r2SCAN meta-GGA run on tetragonal HfZr3CN3 in P4mm, tetragonal, lead dopant on a zirconium site (Pb_Zr) (next to 6 N), 1 in 12 finished: lattice parameter a = 3.283 Å, unit-cell edge length c = 9.298 Å, average distance from the impurity site to the 6 nearest atoms = 2.460 Å, atomic volume change ΔΩ/Ω0 = 2.754 %
r2SCAN meta-GGA run on orthorhombic Sr2Zn3 in Cmce, orthorhombic finished: lattice parameter a = 5.602 Å, lattice constant b = 10.94 Å, unit-cell edge length c = 8.433 Å, D_calc = 4.773 g/cm3, average nearest-neighbor distance = 2.927 Å, minimum distance between any two atoms = 2.683 Å
r2SCAN meta-GGA run on monoclinic ordered Ge0.8Si0.2 in C2/m, monoclinic, gallium dopant on a silicon site (Ga_Si), 16.7% Ga finished: lattice parameter a = 13.20 Å, lattice constant b = 3.980 Å, unit-cell edge length c = 9.740 Å, average distance from the impurity site to the 4 nearest atoms = 2.424 Å, atomic volume change ΔΩ/Ω0 = 0.465 %
r2SCAN meta-GGA run on Nb3Si2 in P4/mbm, Mn substituting for Si, 1 in 12 finished: lattice parameter a = 6.752 Å, unit-cell edge length c = 3.494 Å, average distance from the impurity site to the 9 nearest atoms = 2.651 Å, atomic volume change ΔΩ/Ω0 = 0.268 %
r2SCAN meta-GGA run on 2H-BaNiO3 in P63/mmc, Pt substituting for Ni, 1 in 6 finished: lattice parameter a = 5.656 Å, unit-cell edge length c = 4.899 Å, average distance from the impurity site to the 6 nearest atoms = 2.023 Å, atomic volume change ΔΩ/Ω0 = 2.667 %
r2SCAN meta-GGA run on cubic ScCu4Sn in F-43m, cubic, lithium dopant on a copper site (Li_Cu), 1 in 16 finished: lattice parameter a = 7.063 Å, average distance from the impurity site to the 6 nearest atoms = 2.494 Å, atomic volume change ΔΩ/Ω0 = 0.531 %
DFT (PBEsol) run on tetragonal LaMn2GeSi in I4mm, tetragonal finished: lattice parameter a = 3.980 Å, unit-cell edge length c = 10.70 Å, D_calc = 6.849 g/cm3, average nearest-neighbor distance = 2.515 Å, minimum distance between any two atoms = 2.344 Å
r2SCAN meta-GGA run on tetragonal V3WMo4 in P4/mmm, tetragonal finished: lattice parameter a = 4.366 Å, unit-cell edge length c = 6.170 Å